## CrMoPd₈ (P4/m), on the lattice of CrMoNi8
BEEF-vdW results
N(E) within ~0.2 eV of E_F: 0.719 states/eV per atom

## YNi₃Cu₂ (P6/mmm), +1.5% biaxial strain in the (0001) plane
r²SCAN results
N(E) within ~0.2 eV of E_F: 0.678 states/eV per atom
strain energy E_s: 5.004 meV atom⁻¹
direction-averaged in-plane stress σ_ip (positive for tension): 3.808 GPa

## AgMgBi (F4̄3m), at 3 GPa
WC results
N(E) within ~0.2 eV of E_F: 0.200 states/eV per atom
mean Fermi speed: 8.560 10⁵ m/s

## Au₃GaAlSb₅ (R3m)
GGA-PBEsol results
N(E) within ~0.2 eV of E_F: 0.514 states/eV per atom

## Al₂B (P3̄m1)
HSE results
N(E) within ~0.2 eV of E_F: 0.242 states/eV per atom

## Au₇Sn (Fm3̄m), on the lattice of Pt7Sn
LAK results
N(E) within ~0.2 eV of E_F: 0.262 states/eV per atom

## MoCu (Pmma), on the lattice of MoPt
r²SCAN results
N(E) within ~0.2 eV of E_F: 0.743 states/eV per atom
mean Fermi speed: 3.936 10⁵ m/s
intraband plasma frequency ω_p (isotropic average): 5.345 eV
(ρλ)_avg over directions: 8.814 10⁻¹⁶ Ω m²

## HfTi₃Mo₂Pt₂ (I4mm), +2.4% biaxial strain in the (110) plane
r²SCAN+SOC results
N(E) within ~0.2 eV of E_F: 0.610 states/eV per atom

## Ba₂CuO₃ (Immm), +1% uniaxial strain along [001]
GGA-PBEsol results
N(E) within ~0.2 eV of E_F: 0.117 states/eV per atom
strain energy E_s: 0.651 meV atom⁻¹
uniaxial stress (tension positive): 1.239 GPa

## Ta₂Ti₂CN (Imm2)
BEEF-vdW results
N(E) within ~0.2 eV of E_F: 0.514 states/eV per atom

## ZrPtAl (P6̄2m)
HSE12s results
N(E) within ~0.2 eV of E_F: 0.228 states/eV per atom

## Os₂B₃ (P6₃/mmc)
SCAN results
N(E) within ~0.2 eV of E_F: 0.147 states/eV per atom